DFT results

monoclinic Na2RuO3 (C2/c) by r2SCAN => mean electron effective mass 21.00 electron masses
BaCdAs2O7 (P-1) by r2SCAN => mean electron effective mass 0.42 electron masses
double perovskite tricalcium tungstate by r2SCAN => mean electron effective mass 1.40 electron masses
KGeClF2 (P21/m) by r2SCAN => mean electron effective mass 2.40 electron masses
orthorhombic Na5MnZr2F15 (Cmcm) by r2SCAN+U => mean electron effective mass 10.00 electron masses
cubic Cs6CdCl8 (Fm-3m) by r2SCAN+rVV10 => mean electron effective mass 0.56 electron masses
KNiFe2Br8 (P1) by r2SCAN+U+rVV10 => mean electron effective mass 6.80 electron masses
orthorhombic Sr2FeAlO5 (Cmc21) by r2SCAN+U => mean electron effective mass 6.00 electron masses
monoclinic C18H14N4OS (P21) by r2SCAN+rVV10 => mean electron effective mass 15.00 electron masses
monoclinic AgTa(PO4)2 (C2/m) by r2SCAN => mean electron effective mass 1.50 electron masses
hexagonal SrHfSi3O9 (P-6c2) by r2SCAN => mean electron effective mass 0.54 electron masses
monoclinic C5H7ClN2O3S (P21/c) by r2SCAN+rVV10 => mean electron effective mass 9.90 electron masses
Au2SnS3 (Cmc21) by r2SCAN+rVV10 => mean electron effective mass 0.52 electron masses
hexagonal CsYSe2 (P63/mmc) by r2SCAN+rVV10 => mean electron effective mass 0.50 electron masses
triclinic C8H19NO8 (P-1) by r2SCAN+rVV10 => mean electron effective mass 15.00 electron masses
orthorhombic RbK2Tl2Cl5 (Immm) by r2SCAN+rVV10 => mean electron effective mass 1.10 electron masses
tetragonal Li2TaNbRu2Si2 (P-4m2) by r2SCAN => mean electron effective mass 0.35 electron masses
orthorhombic BaSrMgAsP (Cmc21) by r2SCAN+rVV10 => mean electron effective mass 0.38 electron masses
orthorhombic Cs2Bi2ZnSe5 (Pnma) by r2SCAN+rVV10 => mean electron effective mass 0.41 electron masses
trigonal Pm2TeS2 (P-3m1) by r2SCAN+rVV10 => mean electron effective mass 0.57 electron masses
monoclinic IrO(Se2O5)(SeO3) (Cc) by r2SCAN+rVV10 => mean electron effective mass 4.70 electron masses
rhombohedral Tl2SrVCl6 (R-3) by r2SCAN+U+rVV10 => mean electron effective mass 0.77 electron masses
triclinic C28H24N8O10Zn (P-1) by r2SCAN+rVV10 => mean electron effective mass 8.30 electron masses
rhombohedral Bi2GeSe4 (R-3m) by HSE06 + SOC => mean electron effective mass 0.17 electron masses
monoclinic sodium ferric sulfate (C2/m) by r2SCAN+U => mean electron effective mass 49.00 electron masses
monoclinic BiGa2CrO6 (C2/c) by r2SCAN+U => mean electron effective mass 2.70 electron masses
rhombohedral K5AgBi2 (R-3m) by r2SCAN+rVV10 => mean electron effective mass 0.16 electron masses
C5H9CuNO5 (P-1) by r2SCAN+rVV10 => mean electron effective mass 26.00 electron masses
rhombohedral TlAl(BO3)2 (R-3) by r2SCAN => mean electron effective mass 0.84 electron masses
orthorhombic BaAl4O7 (Pnma) by r2SCAN => mean electron effective mass 0.44 electron masses
monoclinic Ca2CeThP4 (P2/m) by r2SCAN+rVV10 => mean electron effective mass 11.00 electron masses
monoclinic Cs3Rb2KI6 (C2/m) by r2SCAN+rVV10 => mean electron effective mass 0.35 electron masses